rock salt scandium antimonide [No. 225] | derived from the RPA on formation and cohesion (on PBEsol's orbitals) | energy of formation of the compound per atom of antimony at the RPA level -2.11 eV